DFT results

Crystal; System; Functional; Remark; Proportion of the CBM wavefunction residing on Zn [%]; Spin splitting at the bottom of the conduction band (E_minority − E_majority) [eV]
Zn-doped GaN (P63mc, 6.25% of Ga sites substituted, 2.7×10²¹ cm⁻³); periodic charge-neutral doping, pristine r2SCAN lattice constants, SOC not included; r²SCAN; not checked against measurements; 1.4; 0.016